First-principles data

Formula & Space group & System & Method & Remark & Result \\
\hline
W2Ga2Al7 & - & slab model of the (010) surface, film thickness ~12 Å, plane indexed on the ordered lattice, Cd replacing the outermost Ga atoms & BEEF-vdW & - & DOS near EF (about ±0.2 eV) 0.502 states/eV per atom \\
InCdTiCl6 & P312 & neutral indium interstitial, pure-element reservoirs, 27-atom supercell & DFT-HSE06 & doubtful: it includes the strain energy of another functional's geometry & formation energy 1.26 eV \\